Simulation summary

Crystal; Symmetry; Case; Method; Average nearest-neighbor distance ⟨dNN⟩ [Å]; Vertical distance between the film's topmost and bottommost nuclei [Å]; Shortest interatomic contact [Å]
ZrSiC2; R3m; (11-20) surface, 8.2 Å film; PBEsol; 1.936; 6.971; 1.817